Computed values

Crystal & System & Functional & Remark & Isotropic ¹⁷O hyperfine coupling a [MHz] & Axial ¹⁷O hyperfine coupling b (A∥ = a + 2b) [MHz] & Net spin on the atom (in its Voronoi cell) [electrons] \\
\hline
m-hafnium oxide & nearest-neighbor Nb$_\text{Hf}$–O$_\text{i}$ pair, charge 0, spin 1/2, about C1 symmetry, nucleus: O with 3 Hf at 2.05 to 2.10 Å, 4.4 Å from the atom with the most spin & DD-PBE0 on HSE06 geometries & this charge is never the stable one & -5.08 & -3.04 & 0.017 \\